Calculated properties

DFT (r2SCAN) run on 3C-SiC (F-43m) with Zn on 6.25% of the Si sites (3.0×10²¹ cm⁻³), periodic array of neutral dopants, at the undoped r2SCAN lattice (remark: not checked against measurements) finished: average linear lattice strain if the cell were allowed to relax = 0.467 %, fractional lattice constant change divided by dopant number density = 1.55 Å³, theoretical bandgap variation arising from impurity-induced lattice strain alone = 0.009 eV
DFT (r2SCAN) run on F-43m phase of ZnTe with I-for-Te substitution at 6.25% of the Te positions (doping level 1.1×10²¹ cm⁻³), periodic neutral dopants, pristine r2SCAN+rVV10 cell (remark: not checked against measurements; rough, as the carriers share unlike valleys) finished: average linear lattice strain if the cell were allowed to relax = 0.580 %, fractional lattice constant change divided by dopant number density = 5.22 Å³, theoretical bandgap variation arising from impurity-induced lattice strain alone = -0.089 eV
r2SCAN+rVV10 run on 2H-MoTe2 (P63/mmc) with Sb on 6.25% of the Te sites (1.6×10²¹ cm⁻³), bulk layered crystal, periodic array of neutral dopants, at the undoped r2SCAN+rVV10 lattice (remark: not checked against measurements) finished: average linear lattice strain if the cell were allowed to relax = -0.477 %, c-axis lattice strain upon cell relaxation = -2.033 %, strain normal to the c axis if the cell were allowed to relax = 0.301 %, fractional lattice constant change divided by dopant number density = -2.94 Å³, theoretical bandgap variation arising from impurity-induced lattice strain alone = -0.114 eV
DFT (r2SCAN) run on Y-substituted InGaZnO4 (R3m, 11.1% of the Zn sublattice, 1.4×10²¹ cm⁻³), regular array of neutral impurities, Ga and Zn on separate planes, crystal clamped at its undoped r2SCAN lattice (remark: not checked against measurements) finished: average linear lattice strain if the cell were allowed to relax = 0.646 %, c-axis lattice strain upon cell relaxation = 1.069 %, strain normal to the c axis if the cell were allowed to relax = 0.434 %, fractional lattice constant change divided by dopant number density = 4.74 Å³, theoretical bandgap variation arising from impurity-induced lattice strain alone = -0.085 eV
r2SCAN+rVV10 run on 2H-stacked WSe2 (P63/mmc) in which sulfur substitutes for 2.08% of the selenium atoms (impurity density 6.7×10²⁰ cm⁻³), neutral impurities arranged periodically in the bulk layered host, at the pure host's r2SCAN+rVV10 lattice constants (remark: not checked against measurements) finished: average linear lattice strain if the cell were allowed to relax = -0.077 %, c-axis lattice strain upon cell relaxation = -0.055 %, strain normal to the c axis if the cell were allowed to relax = -0.089 %, fractional lattice constant change divided by dopant number density = -1.15 Å³, theoretical bandgap variation arising from impurity-induced lattice strain alone = -0.002 eV
DFT (r2SCAN) run on Ge-site-doped SiGe (F-43m) with 7.3×10²⁰ V atoms per cm³ (3.12% of that sublattice), long-range-ordered alloy, regularly spaced neutral dopants, constrained to the pristine r2SCAN cell (remark: not checked against measurements) finished: average linear lattice strain if the cell were allowed to relax = 0.121 %, fractional lattice constant change divided by dopant number density = 1.66 Å³, theoretical bandgap variation arising from impurity-induced lattice strain alone = 0.006 eV
DFT (r2SCAN) run on 4H-SiC (P63mc) with Mn on 6.25% of the Si sites (3.0×10²¹ cm⁻³), periodic array of neutral dopants, site beside 4 C (quasi-cubic), at the undoped r2SCAN lattice, site symmetry 3m (remark: not checked against measurements; another form is close in energy, and other methods may prefer it) finished: average linear lattice strain if the cell were allowed to relax = 0.301 %, c-axis lattice strain upon cell relaxation = 0.228 %, strain normal to the c axis if the cell were allowed to relax = 0.337 %, fractional lattice constant change divided by dopant number density = 0.99 Å³, theoretical bandgap variation arising from impurity-induced lattice strain alone = 0.006 eV
DFT (r2SCAN) run on Ia-3 In2O3 with 4.8×10²⁰ H atoms/cm³ occupying 1.04% of the O positions, neutral dopants arranged periodically, cell fixed to the undoped r2SCAN cell (remark: not checked against measurements) finished: average linear lattice strain if the cell were allowed to relax = 0.087 %, fractional lattice constant change divided by dopant number density = 1.83 Å³, theoretical bandgap variation arising from impurity-induced lattice strain alone = -0.015 eV
DFT (r2SCAN) run on cubic BN (F-43m) with C on 1.56% of the N sites (1.3×10²¹ cm⁻³), periodic array of neutral dopants, at the undoped r2SCAN lattice, site symmetry 3m (remark: not checked against measurements; another form is close in energy, and other methods may prefer it) finished: average linear lattice strain if the cell were allowed to relax = 0.095 %, fractional lattice constant change divided by dopant number density = 0.71 Å³, theoretical bandgap variation arising from impurity-induced lattice strain alone = -0.004 eV
r2SCAN+rVV10 run on HfS2, P-3m1 phase, with 2.08% of Hf replaced by Ta (3.1 × 10^20 cm^-3), neutral impurities arranged periodically in the bulk layered host, at the pure host's r2SCAN+rVV10 lattice constants (remark: not checked against measurements) finished: average linear lattice strain if the cell were allowed to relax = -0.102 %, c-axis lattice strain upon cell relaxation = 0.015 %, strain normal to the c axis if the cell were allowed to relax = -0.160 %, fractional lattice constant change divided by dopant number density = -3.27 Å³, theoretical bandgap variation arising from impurity-induced lattice strain alone = -0.010 eV